1. Co(acac)2 adsorbed on Co/Si-terminated CoSi(100), acac: acetylacetonate: rev-vdW-DF2 (remark: this method missed its lab check) E_ad (negative = bound) -2.90 eV, ΔE_form (ref. Co(s), CH4(g), H2O(g), H2(g)) 8.48 eV